Computed values

formula & symmetry & method & net spin moment [μ_B/atom] \\
\hline
Ti$_{6}$Al$_{2}$C & #225 & mBEEF & 0.24 \\